Q: What does TM give for yttrium palladium selenide (Y2PdSe) (space group R-3m)?
A: The density of states within about 0.2 eV of the Fermi level is 0.694 states/eV per atom and the mean Fermi velocity is 3.487 10⁵ m/s.

Q: What does hybrid DFT (HSE06) give for the (010) surface plane of nickel arsenide (Ni5As2) (space group Ibam) (11.2 Å thick film)?
A: The density of states within about 0.2 eV of the Fermi level is 0.339 states/eV per atom.

Q: What does DFT (PBEsol) give for the (100) surface of Ag7Cu (space group Cmmm) (15.5 Å film)?
A: The density of states within about 0.2 eV of the Fermi level is 0.269 states/eV per atom.

Q: What does hybrid DFT (HSE06) give for La6C2N(010) (space group C2/m) (3.6 Å thick film)?
A: The density of states within about 0.2 eV of the Fermi level is 0.869 states/eV per atom.

Q: What does GAM give for V8Pt (space group I4/mmm)?
A: The density of states within about 0.2 eV of the Fermi level is 1.101 states/eV per atom.

Task: estimate the DFT (r2SCAN) result for the (110) surface of Fe3Ge (space group Fm-3m) (6.0 Å film).
Answer: density of states within about 0.2 eV of the Fermi level 0.660 states/eV per atom and largest spin moment on one atom 2.907 μB

Q: What does DFT (LDA) give for intermetallic Nb2CrMn (space group Fm-3m)?
A: The density of states within about 0.2 eV of the Fermi level is 0.804 states/eV per atom and the mean Fermi velocity is 3.962 10⁵ m/s.

Q: What does r2SCAN+SOC give for intermetallic Nb3Al2 (space group P4/mbm)?
A: The density of states within about 0.2 eV of the Fermi level is 0.372 states/eV per atom.

Task: estimate the r2SCAN+rVV10 result for a free-standing 2D crystal of cobalt monotelluride (space group P4/nmm) (number of layers: 4).
Answer: density of states within about 0.2 eV of the Fermi level 0.890 states/eV per atom

Task: estimate the HSE12s result for PdLaGe2Si (space group I4mm).
Answer: density of states within about 0.2 eV of the Fermi level 0.218 states/eV per atom

Task: estimate the DFT (PBEsol) result for intermetallic CoNi4Cu5 (space group C2/m).
Answer: density of states within about 0.2 eV of the Fermi level 1.022 states/eV per atom, spin polarisation near the Fermi level -61.55 %, shear modulus (Hill average) 76.89 GPa, Young's modulus (Hill average) 204.1 GPa, largest spin moment on one atom 1.692 μB and Poisson's ratio (Hill average) 0.328

Q: What does DFT (PBEsol) give for intermetallic HfZr3Au2(110) (space group P4mm) (9.2 Å thick film)?
A: The density of states within about 0.2 eV of the Fermi level is 1.393 states/eV per atom.